{"compound": "cubic Ca₆Sn₂NS", "space_group": "Fm3̄m, no. 225", "system": "Al atom occupying a Sn lattice site (AlSn), site fraction 1/8", "method": "DFT (PBEsol)", "remark": "doubtful", "substitution energy E_sub [eV]": 1.9}